DFT results

Electrons in powellite (calcium molybdenum oxide) was studied in r2SCAN + spin-orbit coupling, where its Seebeck coefficient at 300 K (doping 1e+18 per cm³) equals -632 μV/K, its Seebeck coefficient at 300 K (doping 1e+19 per cm³) equals -435 μV/K, its Seebeck coefficient at 300 K (doping 1e+20 per cm³) equals -242 μV/K and its Seebeck coefficient at 300 K (doping 1e+21 per cm³) equals -84 μV/K.
Within r2SCAN + spin-orbit coupling, electrons in tetragonal BPSe4 [I-4] is found to have a Seebeck coefficient at 300 K (doping 1e+18 per cm³) of -506 μV/K, a Seebeck coefficient at 300 K (doping 1e+19 per cm³) of -309 μV/K, a Seebeck coefficient at 300 K (doping 1e+20 per cm³) of -130 μV/K and a Seebeck coefficient at 300 K (doping 1e+21 per cm³) of -28 μV/K.